Relaxed structures from a DFT study of Zr(NMe2)4 adsorbed on Si0.5Ge0.5(100)-(2×1), with one Cl on each dimer atom

They can include metastable forms and reference structures, such as a clean host or a free molecule. Learned potentials proposed many of the starting structures, and made any amorphous part.

A slab (C8Cl8Ge28H40N4Si28Zr), relaxed in r2SCAN+rVV10 with the first 32 atoms held:
117
Lattice="11.0667 0 0 0 11.0667 0 0 0 35" pbc="T T F"
H 3.596 0.844 5.008
H 9.13 0.837 5.006
H 4.705 1.918 5.013
H 10.255 1.961 5.027
H 0.814 3.579 5.035
H 6.37 3.603 5.013
H 1.926 4.693 5.019
H 7.489 4.716 5.039
H 9.122 6.337 5.039
H 3.593 6.367 5
H 4.722 7.495 5.027
H 10.248 7.492 5.04
H 0.82 9.111 5.042
H 6.348 9.117 5.04
H 1.931 10.231 5.012
H 7.464 10.232 5.009
Ge 2.767 0 5.954
Ge 8.3 0 5.954
Si 0 2.767 5.954
Ge 5.533 2.767 5.954
Ge 2.767 5.533 5.954
Si 8.3 5.533 5.954
Si 0 8.3 5.954
Si 5.533 8.3 5.954
Si 1.383 1.383 7.337
Ge 6.917 1.383 7.337
Si 4.15 4.15 7.337
Ge 9.683 4.15 7.337
Si 1.383 6.917 7.337
Si 6.917 6.917 7.337
Ge 4.15 9.683 7.337
Ge 9.683 9.683 7.337
Si 2.724 2.804 8.667
Si 0.047 5.514 8.697
Ge 5.538 5.532 8.716
Ge 2.753 8.28 8.736
Si 8.258 8.3 8.681
Si 5.547 11.047 8.709
Ge 0.001 0.044 8.755
Ge 8.331 2.743 8.78
Ge 4.114 1.383 9.985
Ge 9.659 6.896 9.988
Si 1.366 4.126 10.12
Si 6.937 4.165 10.062
Si 1.397 9.703 10.058
Si 9.715 1.399 10.216
Ge 4.166 6.921 10.208
Ge 6.905 9.664 10.156
Ge 5.534 2.777 11.366
Si 8.28 5.539 11.377
Ge 11.048 8.325 11.363
Si 2.769 11.056 11.371
Si 0.034 2.765 11.564
Ge 2.731 5.49 11.588
Si 5.541 8.303 11.63
Ge 8.339 11.058 11.613
Si 1.436 1.298 12.82
Si 4.103 9.764 12.839
Ge 6.832 1.416 12.918
Ge 4.22 4.1 12.938
Ge 9.653 4.225 12.864
Si 6.974 6.845 12.852
Ge 1.292 6.964 12.905
Si 9.769 9.625 12.902
Si 5.015 0.442 14.115
Ge 3.273 2.179 14.112
Ge 7.759 3.319 14.134
Si 6.04 5.097 14.129
Si 10.557 6.032 14.141
Ge 8.813 7.775 14.108
Ge 2.244 8.877 14.081
Si 0.483 10.609 14.069
Cl 0.004 0.078 15.99
Cl 0.013 5.504 16.049
Cl 5.556 5.65 16.043
Cl 5.502 10.977 16.032
Cl 8.261 8.297 16.14
Cl 2.735 8.389 16.133
Cl 2.742 2.669 16.152
Cl 8.263 2.782 16.17
H 8.477 10.913 17.478
H 8.325 5.394 17.584
H 5.596 8.39 18.053
H 10.339 9.181 18.159
H 9.429 6.513 18.385
H 4.352 9.55 18.533
C 8.185 10.875 18.537
H 7.112 0.002 18.596
C 8.679 5.739 18.567
H 6.208 4.777 18.744
H 4.064 7.809 18.72
C 4.828 8.599 18.814
H 8.704 0.637 19.045
H 9.185 4.883 19.043
N 8.499 9.605 19.144
C 9.92 9.322 19.166
N 7.6 6.245 19.38
C 6.618 5.221 19.664
H 10.123 8.4 19.732
H 10.488 10.126 19.657
Zr 7.398 8.169 20.126
N 5.405 8.647 20.14
H 5.779 5.634 20.233
H 7.048 4.395 20.252
H 3.929 9.883 21.006
H 3.635 8.148 21.181
C 4.426 8.914 21.163
N 7.992 8.158 22.095
H 4.902 8.933 22.145
H 8.802 10.093 22.091
H 7.318 6.197 22.43
C 8.683 9.24 22.763
C 7.837 7.005 22.954
H 9.684 8.935 23.104
H 8.808 6.61 23.29
H 8.132 9.585 23.651
H 7.254 7.247 23.855

A slab (C8Cl8Ge28H40N4Si28Zr), relaxed in r2SCAN+rVV10 with the first 32 atoms held:
117
Lattice="11.0667 0 0 0 11.0667 0 0 0 35" pbc="T T F"
H 3.596 0.844 5.008
H 9.13 0.837 5.006
H 4.705 1.918 5.013
H 10.255 1.961 5.027
H 0.814 3.579 5.035
H 6.37 3.603 5.013
H 1.926 4.693 5.019
H 7.489 4.716 5.039
H 9.122 6.337 5.039
H 3.593 6.367 5
H 4.722 7.495 5.027
H 10.248 7.492 5.04
H 0.82 9.111 5.042
H 6.348 9.117 5.04
H 1.931 10.231 5.012
H 7.464 10.232 5.009
Ge 2.767 0 5.954
Ge 8.3 0 5.954
Si 0 2.767 5.954
Ge 5.533 2.767 5.954
Ge 2.767 5.533 5.954
Si 8.3 5.533 5.954
Si 0 8.3 5.954
Si 5.533 8.3 5.954
Si 1.383 1.383 7.337
Ge 6.917 1.383 7.337
Si 4.15 4.15 7.337
Ge 9.683 4.15 7.337
Si 1.383 6.917 7.337
Si 6.917 6.917 7.337
Ge 4.15 9.683 7.337
Ge 9.683 9.683 7.337
Si 2.725 2.804 8.668
Si 0.046 5.514 8.696
Ge 5.537 5.532 8.717
Ge 2.752 8.281 8.736
Si 8.258 8.302 8.681
Si 5.546 11.048 8.708
Ge 0.001 0.044 8.756
Ge 8.331 2.743 8.78
Ge 4.116 1.383 9.986
Ge 9.658 6.897 9.986
Si 1.364 4.125 10.118
Si 6.936 4.163 10.063
Si 1.398 9.703 10.059
Si 9.714 1.4 10.217
Ge 4.164 6.921 10.207
Ge 6.905 9.667 10.156
Ge 5.538 2.772 11.371
Si 8.279 5.541 11.374
Ge 11.049 8.324 11.361
Si 2.77 11.057 11.372
Si 0.033 2.767 11.566
Ge 2.728 5.488 11.585
Si 5.538 8.307 11.626
Ge 8.336 11.062 11.616
Si 1.437 1.299 12.822
Si 6.97 6.849 12.845
Si 4.104 9.766 12.84
Ge 6.834 1.416 12.935
Ge 4.215 4.096 12.932
Ge 9.65 4.228 12.863
Ge 1.291 6.962 12.905
Si 9.77 9.628 12.897
Si 5.016 0.435 14.127
Ge 3.274 2.176 14.117
Ge 7.752 3.337 14.136
Si 6.028 5.104 14.116
Si 10.551 6.035 14.14
Ge 8.811 7.78 14.096
Ge 2.243 8.877 14.077
Si 0.484 10.609 14.067
Cl 0.002 0.076 15.986
Cl 5.522 5.655 16.025
Cl 5.506 10.956 16.04
Cl 11.055 5.516 16.057
Cl 8.25 8.307 16.123
Cl 2.728 8.394 16.131
Cl 2.739 2.674 16.154
Cl 8.249 2.884 16.195
H 8.36 0.196 17.463
H 8.457 5.805 17.642
H 5.607 8.289 18.059
H 10.307 7.53 18.283
H 9.425 10.138 18.308
C 8.699 10.94 18.46
H 6.266 0.922 18.591
H 4.333 7.181 18.583
H 7.081 5.672 18.748
C 8.156 5.858 18.697
H 4.073 8.937 18.652
C 4.819 8.142 18.813
H 9.228 0.728 18.912
H 8.666 5.034 19.221
N 8.473 7.135 19.287
C 9.893 7.422 19.296
N 7.6 10.492 19.281
C 6.65 0.49 19.527
H 10.464 6.635 19.811
H 10.096 8.361 19.832
H 5.79 0.121 20.094
H 7.102 1.317 20.098
N 5.366 8.169 20.153
Zr 7.365 8.621 20.162
H 3.85 7.019 21.069
H 3.58 8.767 21.113
C 4.359 7.99 21.169
N 7.921 8.746 22.139
H 4.812 8.032 22.16
H 8.909 6.903 22.275
H 7.054 10.652 22.331
C 8.693 7.781 22.888
C 7.635 9.932 22.917
H 9.651 8.201 23.23
H 8.554 10.441 23.245
H 8.153 7.44 23.785
H 7.053 9.694 23.819

A slab (C8Cl8Ge28H40N4Si28Zr), relaxed in r2SCAN+rVV10 with the first 32 atoms held:
117
Lattice="11.0667 0 0 0 11.0667 0 0 0 35" pbc="T T F"
H 3.596 0.844 5.008
H 9.13 0.837 5.006
H 4.705 1.918 5.013
H 10.255 1.961 5.027
H 0.814 3.579 5.035
H 6.37 3.603 5.013
H 1.926 4.693 5.019
H 7.489 4.716 5.039
H 9.122 6.337 5.039
H 3.593 6.367 5
H 4.722 7.495 5.027
H 10.248 7.492 5.04
H 0.82 9.111 5.042
H 6.348 9.117 5.04
H 1.931 10.231 5.012
H 7.464 10.232 5.009
Ge 2.767 0 5.954
Ge 8.3 0 5.954
Si 0 2.767 5.954
Ge 5.533 2.767 5.954
Ge 2.767 5.533 5.954
Si 8.3 5.533 5.954
Si 0 8.3 5.954
Si 5.533 8.3 5.954
Si 1.383 1.383 7.337
Ge 6.917 1.383 7.337
Si 4.15 4.15 7.337
Ge 9.683 4.15 7.337
Si 1.383 6.917 7.337
Si 6.917 6.917 7.337
Ge 4.15 9.683 7.337
Ge 9.683 9.683 7.337
Si 2.726 2.803 8.668
Si 0.049 5.512 8.696
Ge 5.537 5.532 8.717
Ge 2.753 8.28 8.735
Si 8.258 8.301 8.681
Si 5.545 11.048 8.71
Ge 0.002 0.044 8.757
Ge 8.331 2.743 8.779
Ge 4.113 1.381 9.99
Ge 9.661 6.896 9.983
Si 1.368 4.125 10.12
Si 6.936 4.162 10.062
Si 1.401 9.702 10.059
Si 9.716 1.402 10.214
Ge 4.162 6.92 10.208
Ge 6.903 9.664 10.154
Ge 5.535 2.776 11.37
Si 8.285 5.538 11.37
Ge 11.053 8.321 11.359
Si 2.769 11.053 11.38
Si 0.037 2.766 11.566
Ge 2.729 5.489 11.591
Si 5.535 8.306 11.626
Ge 8.337 11.061 11.607
Si 1.433 1.294 12.826
Si 6.97 6.844 12.834
Ge 6.835 1.413 12.922
Ge 4.217 4.098 12.942
Ge 9.659 4.23 12.863
Ge 1.292 6.964 12.912
Si 9.773 9.631 12.885
Si 4.104 9.763 12.852
Si 5.019 0.442 14.122
Ge 3.27 2.174 14.114
Ge 7.767 3.321 14.124
Si 6.051 5.093 14.112
Si 10.546 6.046 14.144
Ge 8.808 7.784 14.072
Ge 2.242 8.874 14.093
Si 0.479 10.604 14.073
Cl 11.039 0.048 15.995
Cl 5.596 5.632 16.034
Cl 5.509 10.997 16.045
Cl 11.013 5.58 16.083
Cl 8.232 8.335 16.086
Cl 2.718 2.652 16.154
Cl 8.279 2.851 16.174
Cl 2.684 8.389 16.16
H 2.869 5.38 17.391
H 2.961 10.83 17.736
H 0.105 8.303 18.08
H 3.917 6.5 18.267
H 4.826 9.12 18.317
C 3.216 5.669 18.395
H 0.825 4.544 18.518
H 9.902 9.391 18.647
H 9.641 7.634 18.657
H 3.779 4.812 18.799
C 10.387 8.422 18.842
C 2.629 10.717 18.777
H 1.546 10.861 18.8
N 2.12 6.051 19.251
C 4.401 9.178 19.331
N 2.974 9.424 19.319
H 3.092 0.466 19.354
C 1.205 4.955 19.467
H 4.628 8.226 19.833
H 4.947 9.962 19.878
H 1.683 4.119 20.002
H 0.339 5.278 20.053
Zr 1.875 7.907 20.16
N 10.942 8.349 20.178
H 9.162 7.721 21.13
H 9.433 9.469 21.138
C 9.942 8.496 21.205
N 2.439 7.742 22.131
H 10.401 8.423 22.192
H 1.592 5.824 22.279
H 3.403 9.594 22.311
C 2.167 6.534 22.88
C 3.2 8.698 22.903
H 3.093 6.026 23.192
H 4.165 8.283 23.231
H 1.587 6.745 23.791
H 2.659 9.009 23.808

A slab (C8Cl8Ge28H40N4Si28Zr), relaxed in r2SCAN+rVV10 with the first 32 atoms held:
117
Lattice="11.0667 0 0 0 11.0667 0 0 0 35" pbc="T T F"
H 3.596 0.844 5.008
H 9.13 0.837 5.006
H 4.705 1.918 5.013
H 10.255 1.961 5.027
H 0.814 3.579 5.035
H 6.37 3.603 5.013
H 1.926 4.693 5.019
H 7.489 4.716 5.039
H 9.122 6.337 5.039
H 3.593 6.367 5
H 4.722 7.495 5.027
H 10.248 7.492 5.04
H 0.82 9.111 5.042
H 6.348 9.117 5.04
H 1.931 10.231 5.012
H 7.464 10.232 5.009
Ge 2.767 0 5.954
Ge 8.3 0 5.954
Si 0 2.767 5.954
Ge 5.533 2.767 5.954
Ge 2.767 5.533 5.954
Si 8.3 5.533 5.954
Si 0 8.3 5.954
Si 5.533 8.3 5.954
Si 1.383 1.383 7.337
Ge 6.917 1.383 7.337
Si 4.15 4.15 7.337
Ge 9.683 4.15 7.337
Si 1.383 6.917 7.337
Si 6.917 6.917 7.337
Ge 4.15 9.683 7.337
Ge 9.683 9.683 7.337
Si 2.727 2.804 8.667
Si 0.047 5.514 8.696
Ge 5.538 5.531 8.718
Ge 2.754 8.279 8.734
Si 8.258 8.302 8.681
Si 5.545 11.049 8.71
Ge 0 0.044 8.756
Ge 8.329 2.744 8.78
Ge 4.116 1.385 9.99
Ge 9.658 6.897 9.983
Si 1.368 4.126 10.118
Si 6.935 4.162 10.066
Si 1.4 9.701 10.054
Si 9.712 1.4 10.214
Ge 4.165 6.922 10.209
Ge 6.903 9.665 10.155
Ge 5.536 2.775 11.379
Si 8.281 5.543 11.372
Ge 11.053 8.323 11.356
Si 2.768 11.053 11.369
Si 0.035 2.766 11.558
Ge 2.732 5.49 11.589
Si 5.538 8.307 11.63
Ge 8.333 11.062 11.613
Si 1.432 1.292 12.813
Si 6.97 6.847 12.846
Si 4.102 9.771 12.844
Ge 6.832 1.412 12.938
Ge 4.219 4.102 12.947
Ge 9.658 4.23 12.853
Ge 1.295 6.966 12.906
Si 9.773 9.628 12.886
Si 5.008 0.443 14.135
Ge 3.258 2.18 14.107
Ge 7.769 3.33 14.123
Si 6.047 5.095 14.129
Si 10.554 6.038 14.136
Ge 8.818 7.779 14.078
Ge 2.242 8.882 14.08
Si 0.476 10.608 14.07
Cl 11.035 0.059 15.988
Cl 2.616 2.68 16.113
Cl 5.626 5.613 16.066
Cl 11.028 5.551 16.066
Cl 8.269 8.316 16.103
Cl 2.747 8.384 16.128
Cl 5.486 10.965 16.051
Cl 8.309 2.891 16.173
H 5.521 2.623 17.451
H 5.348 8.117 17.557
H 8.232 5.538 18.122
H 3.471 6.371 18.134
H 4.409 3.747 18.234
C 5.125 2.944 18.427
C 5.632 8.033 18.616
H 7.547 1.892 18.709
H 9.471 6.673 18.667
H 6.708 8.204 18.688
H 4.566 2.089 18.84
H 9.734 4.921 18.82
C 8.979 5.719 18.91
C 3.87 6.475 19.154
N 5.294 6.745 19.172
H 5.121 8.849 19.151
N 6.173 3.386 19.312
C 7.105 2.324 19.619
H 3.645 5.539 19.686
H 3.297 7.27 19.655
Zr 6.367 5.281 20.14
H 6.619 1.498 20.163
H 7.927 2.695 20.24
N 8.362 5.74 20.22
H 9.824 6.932 21.168
H 10.095 5.189 21.296
C 9.313 5.964 21.28
N 5.717 5.208 22.09
H 4.834 7.111 22.128
H 8.808 5.958 22.247
H 6.454 3.261 22.375
C 4.965 6.238 22.773
C 5.89 4.03 22.912
H 3.967 5.885 23.073
H 4.925 3.588 23.203
H 5.477 6.572 23.689
H 6.437 4.26 23.838

A slab (C8Cl8Ge28H40N4Si28Zr), relaxed in r2SCAN+rVV10 with the first 32 atoms held:
117
Lattice="11.0667 0 0 0 11.0667 0 0 0 35" pbc="T T F"
H 3.596 0.844 5.008
H 9.13 0.837 5.006
H 4.705 1.918 5.013
H 10.255 1.961 5.027
H 0.814 3.579 5.035
H 6.37 3.603 5.013
H 1.926 4.693 5.019
H 7.489 4.716 5.039
H 9.122 6.337 5.039
H 3.593 6.367 5
H 4.722 7.495 5.027
H 10.248 7.492 5.04
H 0.82 9.111 5.042
H 6.348 9.117 5.04
H 1.931 10.231 5.012
H 7.464 10.232 5.009
Ge 2.767 0 5.954
Ge 8.3 0 5.954
Si 0 2.767 5.954
Ge 5.533 2.767 5.954
Ge 2.767 5.533 5.954
Si 8.3 5.533 5.954
Si 0 8.3 5.954
Si 5.533 8.3 5.954
Si 1.383 1.383 7.337
Ge 6.917 1.383 7.337
Si 4.15 4.15 7.337
Ge 9.683 4.15 7.337
Si 1.383 6.917 7.337
Si 6.917 6.917 7.337
Ge 4.15 9.683 7.337
Ge 9.683 9.683 7.337
Si 2.724 2.812 8.67
Si 0.052 5.513 8.7
Ge 5.53 5.532 8.714
Ge 2.76 8.267 8.735
Si 8.264 8.297 8.682
Si 5.54 11.056 8.71
Ge 0.007 0.036 8.752
Ge 8.321 2.754 8.781
Ge 4.121 1.406 9.993
Ge 9.669 6.894 9.993
Si 1.385 4.145 10.135
Si 6.918 4.17 10.07
Si 1.403 9.683 10.052
Ge 6.891 9.655 10.14
Si 9.726 1.412 10.19
Ge 4.143 6.888 10.222
Si 2.77 11.055 11.345
Ge 5.497 2.826 11.409
Si 8.268 5.55 11.372
Ge 0.026 8.285 11.381
Si 0.042 2.783 11.545
Ge 8.337 0.004 11.55
Si 5.527 8.277 11.607
Ge 2.741 5.467 11.679
Si 1.441 1.308 12.789
Ge 9.65 4.232 12.836
Si 9.767 9.646 12.81
Si 4.094 9.742 12.8
Ge 6.856 1.427 12.861
Si 6.952 6.842 12.856
Ge 1.304 6.945 13.025
Ge 4.258 4.139 13.106
Si 5.081 0.386 14.035
Ge 8.806 7.839 14.023
Si 0.435 10.643 14.005
Ge 3.321 2.092 14.079
Ge 7.794 3.291 14.124
Ge 2.21 8.955 14.083
Si 10.465 6.055 14.15
Si 6.145 5.139 14.291
H 5.532 7.712 15.275
Cl 2.743 5.19 15.831
Cl 10.947 0.09 15.911
N 6.066 5.755 15.876
Cl 5.669 10.877 15.921
Cl 8.476 2.567 16.071
Cl 10.514 5.564 16.137
Cl 8.498 8.489 16.076
C 5.522 7.075 16.165
Cl 2.604 8.867 16.214
Cl 2.823 1.927 16.251
H 4.492 6.994 16.513
H 6.386 3.907 16.836
H 6.131 7.565 16.928
C 6.136 4.938 17.071
H 5.178 4.966 17.611
H 5.28 2.219 17.74
H 6.905 5.328 17.749
Zr 2.572 4.091 18.105
H 1.631 6.853 18.141
H 10.418 2.116 18.159
H 1.037 1.641 18.384
N 0.653 3.697 18.687
H 9.748 4.437 18.749
H 3.003 7.786 18.733
C 4.975 2.033 18.769
C 0.252 2.304 18.759
H 4.841 0.946 18.876
C 2.326 6.957 18.98
N 3.763 2.746 19.093
H 11.001 5.608 19.187
N 3.062 5.73 19.209
C 10.713 4.559 19.263
H 5.804 2.329 19.43
H 0.033 2.005 19.796
H 1.748 7.251 19.868
H 4.792 6.678 19.951
C 4.068 5.899 20.233
H 10.549 4.327 20.327
C 3.297 2.417 20.43
H 4.613 4.968 20.391
H 3.078 1.344 20.527
H 2.387 2.972 20.676
H 4.052 2.67 21.188
H 3.621 6.207 21.19

A slab (C8Cl8Ge28H40N4Si28Zr), relaxed in r2SCAN+rVV10 with the first 32 atoms held:
117
Lattice="11.0667 0 0 0 11.0667 0 0 0 35" pbc="T T F"
H 3.596 0.844 5.008
H 9.13 0.837 5.006
H 4.705 1.918 5.013
H 10.255 1.961 5.027
H 0.814 3.579 5.035
H 6.37 3.603 5.013
H 1.926 4.693 5.019
H 7.489 4.716 5.039
H 9.122 6.337 5.039
H 3.593 6.367 5
H 4.722 7.495 5.027
H 10.248 7.492 5.04
H 0.82 9.111 5.042
H 6.348 9.117 5.04
H 1.931 10.231 5.012
H 7.464 10.232 5.009
Ge 2.767 0 5.954
Ge 8.3 0 5.954
Si 0 2.767 5.954
Ge 5.533 2.767 5.954
Ge 2.767 5.533 5.954
Si 8.3 5.533 5.954
Si 0 8.3 5.954
Si 5.533 8.3 5.954
Si 1.383 1.383 7.337
Ge 6.917 1.383 7.337
Si 4.15 4.15 7.337
Ge 9.683 4.15 7.337
Si 1.383 6.917 7.337
Si 6.917 6.917 7.337
Ge 4.15 9.683 7.337
Ge 9.683 9.683 7.337
Si 2.728 2.805 8.667
Si 0.046 5.515 8.695
Ge 5.539 5.532 8.72
Ge 2.76 8.275 8.736
Si 8.257 8.3 8.681
Si 5.545 11.046 8.709
Ge 0.002 0.043 8.754
Ge 8.326 2.75 8.783
Ge 4.124 1.389 9.988
Ge 9.655 6.894 9.986
Si 1.406 9.7 10.05
Si 1.374 4.137 10.113
Si 6.935 4.169 10.077
Si 9.711 1.401 10.207
Ge 4.166 6.916 10.218
Ge 6.891 9.651 10.154
Ge 11.063 8.314 11.349
Ge 5.531 2.783 11.387
Si 8.275 5.554 11.394
Si 2.776 11.054 11.365
Si 0.037 2.778 11.539
Ge 2.746 5.478 11.605
Ge 8.324 11.053 11.588
Si 5.539 8.291 11.652
Si 1.437 1.314 12.785
Ge 9.665 4.229 12.847
Ge 6.84 1.402 12.918
Si 6.967 6.838 12.904
Ge 1.303 6.965 12.913
Si 9.763 9.624 12.852
Si 4.098 9.765 12.856
Ge 4.256 4.123 12.983
Si 0.444 10.646 14.011
Si 5.007 0.454 14.114
Ge 3.258 2.187 14.092
Ge 7.798 3.293 14.116
Si 10.568 6.028 14.144
Ge 8.849 7.785 14.088
Ge 2.197 8.924 14.076
Si 6.102 5.083 14.239
H 5.609 7.562 15.525
Cl 10.975 0.131 15.912
N 5.863 5.493 15.865
Cl 5.492 11.009 16.05
Cl 2.641 2.614 16.131
Cl 8.5 2.74 16.1
Cl 0 5.561 16.072
Cl 8.461 8.39 16.143
Cl 2.502 8.607 16.206
C 5.449 6.814 16.307
H 5.818 3.475 16.499
H 4.393 6.813 16.585
C 5.623 4.476 16.886
H 4.588 4.52 17.232
H 6.037 7.113 17.178
H 6.287 4.643 17.74
H 2.005 11.026 17.889
H 0.236 9.177 18.107
H 4.718 9.104 18.303
H 6.35 8.694 18.848
Cl 2.823 6.055 18.887
C 2.132 10.927 18.973
C 5.439 9.244 19.122
H 5.69 10.314 19.146
H 3.159 0.137 19.221
C 0.481 9.163 19.176
N 1.851 9.582 19.425
H 1.461 0.586 19.454
H 0.32 8.134 19.528
H 10.829 9.805 19.703
Zr 2.982 8.102 20.207
N 4.886 8.791 20.384
H 6.731 8.352 21.313
C 5.813 8.933 21.482
H 6.112 9.982 21.62
H 3.852 6.283 22.057
N 2.286 7.694 22.066
H 0.639 8.95 22.331
H 5.356 8.59 22.411
C 3.023 6.616 22.698
H 2.39 5.738 22.881
C 1.167 8.151 22.853
H 0.453 7.337 23.051
H 3.461 6.928 23.657
H 1.494 8.541 23.827
